Calculated properties

pyrochlore Er2Mn2O7; r2SCAN+U; E_f: -2.96 eV/atom
In2VAsSe6 (P1); r2SCAN+rVV10; V/N: 27.2 A^3/atom
GaP3N6 (P1); r2SCAN+rVV10; density: 3.83 g/cm^3; cohesion energy: 4.82 eV/atom
Li6MnO4 (P42/nmc); DFT-HSE06; net magnetization: 0.00 μ_B/atom